compound & symmetry & case & theory & remark & result \\
\hline
211 MAX phase V$_2$AlC & - & (11$\bar{2}$0)-oriented surface, 4.3-Å-thick slab & DFT (PBEsol) & doubtful: the average over energy may be far from the value at the Fermi level itself, and can even change the other way & mean density of states in a window of roughly ±0.2 eV centred on E$_F$ 0.509 states/eV per atom \\
CoPt & - & slab model of the (11$\bar{2}$0) surface, approximately 8 Å thick, {110} in cubic notation, with nickel replacing the outermost cobalt & optB88-vdW & - & mean density of states in a window of roughly ±0.2 eV centred on E$_F$ 1.391 states/eV per atom; spin polarization near the Fermi level -62.85 %; maximum local spin moment 1.842 μ_B \\
orthorhombic Cu$_2$HgZn & No. 47 & (110)-oriented surface, 6.4-Å-thick slab & DFT (PBEsol) & - & mean density of states in a window of roughly ±0.2 eV centred on E$_F$ 0.270 states/eV per atom \\
γ-TiAl & No. 123 & - & DFT-LDA & - & mean density of states in a window of roughly ±0.2 eV centred on E$_F$ 0.940 states/eV per atom; mean magnitude of the group velocity on the Fermi surface 3.554 10⁵ m/s \\
Mo2SiGe & P21 & (100) surface, 14.8 Å film & DFT (PBEsol) & - & mean density of states in a window of roughly ±0.2 eV centred on E$_F$ 0.700 states/eV per atom \\
CrNbSe4 & P2/m & - & rev-vdW-DF2 & - & mean density of states in a window of roughly ±0.2 eV centred on E$_F$ 0.462 states/eV per atom; spin polarization near the Fermi level 13.33 %; maximum local spin moment 2.447 μ_B \\
MnCo & P-6m2 & - & r2SCAN meta-GGA & - & mean density of states in a window of roughly ±0.2 eV centred on E$_F$ 1.274 states/eV per atom; mean magnitude of the group velocity on the Fermi surface 3.232 10⁵ m/s \\
WZrSi$_2$ & - & slab model of the (010) surface, ca. 10 Å thick, in the ordered crystal's own setting & revPBE & - & mean density of states in a window of roughly ±0.2 eV centred on E$_F$ 0.674 states/eV per atom \\
orthorhombic WRuO$_4$ & No. 65 & (100)-oriented surface, 6.8-Å-thick slab & DFT (PBEsol) & - & mean density of states in a window of roughly ±0.2 eV centred on E$_F$ 0.683 states/eV per atom \\
trigonal TiV$_3$Al$_2$C$_2$ & No. 156 & (11$\bar{2}$0)-oriented surface, 7.3-Å-thick slab & DFT (PBEsol) & - & mean density of states in a window of roughly ±0.2 eV centred on E$_F$ 0.680 states/eV per atom \\
HfZr2N3 & P-3m1 & (10-10) surface, 11.1 Å film & DFT (PBEsol) & - & mean density of states in a window of roughly ±0.2 eV centred on E$_F$ 0.389 states/eV per atom \\
ZrTa2C3 & P-3m1 & (10-10) surface, 5.5 Å film & vdW-DF-cx & - & mean density of states in a window of roughly ±0.2 eV centred on E$_F$ 0.531 states/eV per atom \\
orthorhombic NbWB$_2$ & No. 38 & (010)-oriented surface, 8.0-Å-thick slab & DFT-LDA & - & mean density of states in a window of roughly ±0.2 eV centred on E$_F$ 0.632 states/eV per atom \\
rock-salt HfC & Fm-3m & - & PW91 & - & mean density of states in a window of roughly ±0.2 eV centred on E$_F$ 0.141 states/eV per atom \\
MnSn2 & I4/mcm & (101) surface, 10.3 Å film & DFT-LDA & - & mean density of states in a window of roughly ±0.2 eV centred on E$_F$ 0.703 states/eV per atom; spin polarization near the Fermi level -21.12 %; maximum local spin moment 2.571 μ_B \\
VTaC2 & R-3m & - & DFT (PBEsol) & - & mean density of states in a window of roughly ±0.2 eV centred on E$_F$ 0.413 states/eV per atom; mean magnitude of the group velocity on the Fermi surface 4.880 10⁵ m/s \\
TaCu & R-3m & (11-20) surface, 8.4 Å film & WC & - & mean density of states in a window of roughly ±0.2 eV centred on E$_F$ 0.894 states/eV per atom \\
Ga2AsI & Cm & sheet, 2 layers & PBEsol+D3(BJ) & - & mean density of states in a window of roughly ±0.2 eV centred on E$_F$ 0.138 states/eV per atom \\
AlCu & Pmmn & (001) surface, 5.2 Å film & PBE+D4 & - & mean density of states in a window of roughly ±0.2 eV centred on E$_F$ 0.330 states/eV per atom \\
PdCoO$_2$ delafossite & - & (11$\bar{2}$0)-oriented surface, 8.4-Å-thick slab & DFT (PBE) & - & mean density of states in a window of roughly ±0.2 eV centred on E$_F$ 0.459 states/eV per atom \\
MgSiTe3 & #160 & - & r2SCAN meta-GGA & doubtful: the k-mesh, or the interpolation on it, may be too coarse & mean density of states in a window of roughly ±0.2 eV centred on E$_F$ 0.442 states/eV per atom \\
Pt2Rh & - & (0001) film, about 14 Å thick ({111} on the underlying cubic axes), with Au for the outermost Pt & DFT (PBE) & - & mean density of states in a window of roughly ±0.2 eV centred on E$_F$ 1.592 states/eV per atom \\
CrMnTe2 & P4/mmm & (110) surface, 8.6 Å film & DFT (PBE) & - & mean density of states in a window of roughly ±0.2 eV centred on E$_F$ 0.512 states/eV per atom; spin polarization near the Fermi level 23.29 %; maximum local spin moment 4.133 μ_B \\
hexagonal MoRu & No. 187 & (11$\bar{2}$0)-oriented surface, 6.8-Å-thick slab & DFT (PBEsol) & - & mean density of states in a window of roughly ±0.2 eV centred on E$_F$ 1.171 states/eV per atom \\
tetragonal HfZrNbN$_3$ & No. 107 & - & DFT (PBE) & - & mean density of states in a window of roughly ±0.2 eV centred on E$_F$ 0.369 states/eV per atom \\
tetragonal HfNi$_2$Si$_2$ & No. 139 & (100)-oriented surface, 5.6-Å-thick slab & RPBE & - & mean density of states in a window of roughly ±0.2 eV centred on E$_F$ 0.777 states/eV per atom \\
monoclinic NbVC & No. 11 & (010)-oriented surface, 4.5-Å-thick slab & DFT (PBEsol) & - & mean density of states in a window of roughly ±0.2 eV centred on E$_F$ 0.866 states/eV per atom \\
rhombohedral TaNbC$_2$ & No. 166 & (10$\bar{1}$0)-oriented surface, 5.5-Å-thick slab & vdW-DF-cx & - & mean density of states in a window of roughly ±0.2 eV centred on E$_F$ 0.376 states/eV per atom \\
tetragonal ZrHfN$_2$ & No. 123 & (110)-oriented surface, 11.3-Å-thick slab & DFT-LDA & - & mean density of states in a window of roughly ±0.2 eV centred on E$_F$ 0.308 states/eV per atom \\
trigonal GeSi$_3$C$_3$Sn & No. 156 & - & optB88-vdW & - & mean density of states in a window of roughly ±0.2 eV centred on E$_F$ 0.154 states/eV per atom \\
monoclinic W$_2$MoSi$_6$ & No. 12 & (100)-oriented surface, 11.7-Å-thick slab & DFT (PBEsol) & - & mean density of states in a window of roughly ±0.2 eV centred on E$_F$ 0.438 states/eV per atom \\
monoclinic TaWS$_4$ & No. 8 & - & PBE+D3(BJ) & - & mean density of states in a window of roughly ±0.2 eV centred on E$_F$ 0.411 states/eV per atom \\